| Crystal | Symmetry | Case | Method | Density of states within about 0.4 eV of the Fermi level [states/eV per atom] |
|---|---|---|---|---|
| La2Ni2Sn | P4/mbm | - | r2SCAN | 0.695 |
| Y3AuAl3Si2 | P31m | point defect Au(Y)^×, supercell size: 54 atoms | rev-vdW-DF2 | 0.451 |